Crystal; Case; Theory; Remark; Result
non-crystalline Ga-Zn oxide of metal composition Ga:Zn = 5:1; "O atom (bonded to 2 Ga and 1 Zn; 3.02 Å from the defect) at interstitial H (charge +1; as a hydroxyl; nearest metals Ga at 2.5 Å, Ga at 2.5 Å, Zn at 2.5 Å, Zn at 2.5 Å and Ga at 2.6 Å)"; r2SCAN; "such values missed their lab check; a learned potential made the glass; includes a lasting rearrangement of the glass"; "quadrupole coupling C_Q of ¹⁷O 5.16 MHz; field-gradient asymmetry η 0.30"
amorphous In-Ga-Zn oxide (In:Ga:Zn = 4:2:3); O atom (bonded to 1 In, 1 Ga and 1 Zn at 1.83 to 2.11 Å), defect-free, quenched sample 6; r2SCAN; "such values missed their lab check; a learned potential made the glass; the sign means little, as η is near 1"; "quadrupole coupling C_Q of ¹⁷O 4.55 MHz; field-gradient asymmetry η 0.93"
a-InGaZnO4; "O atom (bonded to 2 Ga and 1 Zn; 3.54 Å from the defect) at an O vacancy (charge 0; the missing O was bonded to 1 In, 1 Ga and 2 Zn; nearest metals In at 1.7 Å, Zn at 1.9 Å, Zn at 2.1 Å, Ga at 2.6 Å and In at 3.3 Å)"; r2SCAN; "such values missed their lab check; a learned potential made the glass"; "quadrupole coupling C_Q of ¹⁷O 3.27 MHz; field-gradient asymmetry η 0.59"
non-crystalline In-Ga oxide of metal composition In:Ga = 3:1; "O atom (bonded to 4 In; 2.66 Å from the defect) at an O vacancy holding one H (charge +1; as H on metal; the missing O was bonded to 3 In; nearest metals In at 2.0 Å, In at 2.1 Å, In at 2.2 Å, In at 3.7 Å and In at 3.7 Å)"; LAK on r²SCAN geometries; "such values missed their lab check; a learned potential made the glass"; quadrupole coupling C_Q of ¹⁷O -2.29 MHz